First-principles data

| Formula | Space group | System | Functional | Remark | Result |
|---|---|---|---|---|---|
| Ga₄AlAs₄Sb (11-20) | No. 160 | 6.1 Å thin film | HSE06 | - | theoretical direct band gap 0.888 eV |
| Mg5AgZn2 | Fmmm | Al substituting for Zn, 1 in 8 | HSE06 | - | DOS within ~0.4 eV of EF 0.290 states/eV per atom |
| Zr-Ni-Al compound Zr₂NiAl₈ | No. 123 | Mn_Ni, site fraction 1/4 | HSE06 | - | DOS within ~0.4 eV of EF 0.306 states/eV per atom |
| strontium ruthenium germanide (SrRuGe₃) | No. 194 | Geᵢ⁰, cell size N_atoms = 30 | HSE06 | doubtful: the average over energy may be far from the value at the Fermi level itself, and can even change the other way | DOS within ~0.4 eV of EF 0.121 states/eV per atom |